First-principles data

formula; symmetry; system; theory; heat of solution of tungsten on the titanium sublattice [eV]; E_sol(W_Ti) at the solubility limit [eV]; change in supercell volume on replacing one titanium atom with tungsten [Å3]; binding energy between a vacancy and substitutional tungsten on the titanium site [eV]
rock-salt TiN; Fm-3m; dilute W solute; r²SCAN; 0.89; 0.89; 1.1; 0.23